When the reaction N(g) → N(surface) on N-covered Al(110) at a coverage of 6.7 N atoms/nm², starting from the clean surface (simulation cell with a 0.90 nm² cross-section parallel to the surface) is calculated with r2SCAN+rVV10 (remark: this method missed its lab check; a rebuilt layer, which a real surface needn't reach), the coverage-averaged reaction energy, 0 → this coverage is -6.72 eV.
When the reaction 1/2 Br2(g) → Br(surface) on initially bare Si0.5Ge0.5(100), with buckled dimers (p(2×2)), after adsorbing 3.3 Br per nm² (simulation cell with a 1.23 nm² cross-section parallel to the surface) is calculated with HSE06//r2SCAN+rVV10 (remark: r2SCAN+rVV10 missed its lab check on metals; one random arrangement of the alloy), the coverage-averaged reaction energy, 0 → this coverage is -2.07 eV and the mean energy of reaction for raising the coverage from 1.6 per nm² to this value is -2.12 eV.
We ran r2SCAN+rVV10 on the reaction OH(surface) + HBr(g) → Br(surface) + H2O(g) on hydroxylated monoclinic HfO2(001), with 7.6 bridging OH per nm², after replacing 3.8 OH per nm² by Br (1.05 nm² cell) (remark: not checked against measurements) and found that its coverage-averaged reaction energy, 0 → this coverage is -0.01 eV and its mean energy of reaction for raising the coverage from 1.9 per nm² to this value is -0.01 eV.
When the reaction H2O(g) → O(surface) + H2(g) on O-covered Ru(0001) at a coverage of 23.8 O atoms/nm², starting from the clean surface (simulation cell with a 0.76 nm² cross-section parallel to the surface) is calculated with rev-vdW-DF2//r2SCAN+rVV10 (remark: r2SCAN+rVV10 missed its lab check; a rebuilt layer, which a real surface needn't reach; r2SCAN+rVV10's magnetism here may be an artefact), the coverage-averaged reaction energy, 0 → this coverage is 0.68 eV.
When the reaction 1/2 F2(g) → F(surface) on initially bare Si(100), with buckled dimers (p(2×2)), after adsorbing 5.1 F per nm² (1.18 nm² cell) is calculated with rev-vdW-DF2//r2SCAN+rVV10 (remark: r2SCAN+rVV10 missed its lab check on metals), the coverage-averaged reaction energy, 0 → this coverage is -4.59 eV and the mean energy of reaction for raising the coverage from 3.4 per nm² to this value is -4.59 eV.
When the reaction O(surface) + H2S(g) → S(surface) + H2O(g) on rearranged form of bare β-Ga2O3(010), after replacing 7.3 O per nm² by S (simulation cell with a 1.37 nm² cross-section parallel to the surface) is calculated with RPBE//r2SCAN+rVV10 (remark: not checked against measurements; a rebuilt layer, which a real surface needn't reach), the coverage-averaged reaction energy, 0 → this coverage is -0.68 eV and the mean energy of reaction for raising the coverage from 5.1 per nm² to this value is -0.22 eV.
We ran r2SCAN+rVV10 on the reaction HBr(g) → Br(surface) + 1/2 H2(g) on initially bare Ge(100), with buckled dimers (p(2×2)), after adsorbing 9.4 Br per nm² (1.28 nm² cell) (remark: this method missed its lab check on metals; a rebuilt layer, which a real surface needn't reach) and found that its coverage-averaged reaction energy, 0 → this coverage is -1.07 eV.
When the reaction NH3(g) → N(surface) + 3/2 H2(g) on N-covered Ni(100) at a coverage of 8.3 N atoms/nm², starting from the clean surface (simulation cell with a 0.96 nm² cross-section parallel to the surface) is calculated with RPBE//r2SCAN+rVV10 (remark: r2SCAN+rVV10 missed its lab check; its electronic state is in doubt), the coverage-averaged reaction energy, 0 → this coverage is 0.45 eV.